{"compound": "amorphous InGaZnO4 of low density (4.75 g/cm³)", "system": "O atom (bonded to 3 In at 2.07 to 2.16 Å), defect-free, quenched sample 8", "method": "LAK on r2SCAN geometries", "remark": "such values missed their lab check; a learned potential made the glass", "quadrupole coupling C_Q of ¹⁷O [MHz]": 3.58}